Computed values

According to DFT (r2SCAN), Ti4AlSiC2 [Pm] (under 15 GPa pressure) has a density of electronic states g(E) within roughly 0.2 eV on either side of the Fermi level of 0.356 states/eV per atom.
According to DFT-PBE, NiO [P42/mnm] (on the lattice of ZnO) has a density of electronic states g(E) within roughly 0.2 eV on either side of the Fermi level of 0.870 states/eV per atom, a spin polarisation in the vicinity of the Fermi level of -80.65 % and a maximum site-projected spin moment of 1.520 μB. In experiments on unstrained NiO (Fm-3m), the ordered moment is 1.8 μB (for Ni, neutron diffraction).
At the PBE+D3(BJ) level, SbVSe4 [P-6m2] (-1% biaxial strain in the (0001) plane) shows a density of electronic states g(E) within roughly 0.2 eV on either side of the Fermi level of 0.416 states/eV per atom, a spin polarisation in the vicinity of the Fermi level of -26.09 %, a maximum site-projected spin moment of 0.952 μB, an E_strained − E_unstrained of 2.081 meV/atom and an average in-plane stress (tensile positive) of -1.300 GPa.
According to DFT (LDA), NbWSe4 [P-6m2] (+3.6% (0001) biaxial strain, out-of-plane dimension fixed) has a density of electronic states g(E) within roughly 0.2 eV on either side of the Fermi level of 0.495 states/eV per atom.